Calculated properties

SevenNet-0 (machine-learned potential) predicts that the (010) surface of InSc2N3 (Immm) (6.8 Å film) has an E_surf of 0.9 J/m^2.

HSE06@PBE predicts that a (110)-oriented surface of zinc-blende indium phosphide (F-43m) (thickness t = 12.6 Å) has a calculated smallest direct gap of 1.585 eV. In experiments on bulk InP (zincblende, F-43m), the band gap is 1.34 eV (298 K, direct).

DFT-LDA gives the point defect As_{Al}^× in AlBAs2 (R3m) (28-atom host supercell) a mean outward NN displacement Δr around the defect of 0.110 Å and a maximum host-atom displacement of 0.226 Å.

GFN1-xTB (tight binding) gives Ge2Si4C (Cm) a DOS within ~0.4 eV of EF of 0.102 states/eV per atom.

hybrid DFT (HSE06) gives a neutral Mo-on-Se antisite in MoSeTe (P-6m2) (24-atom cell) a calculated electronic gap between occupied and empty levels of 0.632 eV and a maximum local spin moment of 2.120 μ_B.

PET-OMAD-S (machine-learned potential) predicts that TiSiC2 (P63mc) has a bulk modulus B of 179 GPa.

DFT (PBEsol) gives a (100)-oriented surface of Na3HF2 (C2/m) (thickness t = 5.0 Å) (remark: doubtful: it includes the strain energy of another functional's geometry) an E_surf of 0.6 J/m^2.

DFT-LDA predicts that the (010) surface of AgCu2Sn (P21/m) (8.7 Å film) has a nearest-neighbor distance averaged over all atoms of 2.584 Å, a vertical distance between the film's topmost and bottommost nuclei of 6.853 Å and a minimum interatomic distance of 2.503 Å.